DFT results

Within DFT (PBE), F8Mg3Ni in P2/m, no. 10 is found to have a computed energy of the lowest unoccupied state relative to the highest occupied state of 1.831 eV. Within DFT (PBEsol), a neutral vacant P site in chalcopyrite magnesium germanium diphosphide (supercell of 32 atoms) is found to have a computed largest Eg near the Fermi energy of 0.718 eV and a computed energy of the lowest unoccupied state relative to the highest occupied state of 0.000 eV. In experiments on undoped MgGeP2 (sphalerite, F-43m), the band gap is 2.0 eV. Within PBEsol+D3, the (110) surface of chalcopyrite AgGaSe2 in I-42d (8.4 Å film) is found to have a computed min. direct gap of 1.458 eV. In experiments on bulk AgGaSe2 (chalcopyrite, I-42d), the band gap is 1.8 eV (298 K). The (100) surface of D023 HfAl3 in I4/mmm (5.9 Å film) was studied in DFT (r2SCAN), where its density of electronic states g(E) within roughly 0.2 eV on either side of the Fermi level equals 0.524 states/eV per atom. Within DFT (PBEsol), substitutional Cu on the Zn site in Br5Cs3Zn in I4/mcm, no. 140 (1 out of 4) is found to have a unit-cell edge length a of 9.517 Å, a cell length c of 15.02 Å, an average nearest-neighbor distance at the 4-coordinate dopant site of 2.372 Å and a relative change in mean atomic volume of -0.300 %. Within PBE+D3(BJ), a sheet of MoReS2Se2 in Cm (1 layer) is found to have an E_f of -0.5 eV per atom. GeSiO4 in P21/c was studied in PBE+D3 (remark: doubtful: it includes the strain energy of another functional's geometry), where its E_f equals -2.2 eV per atom. TaWS2Se2 in Pm was studied in PBE+D3(BJ), where its computed energy band gap equals 0.0 eV.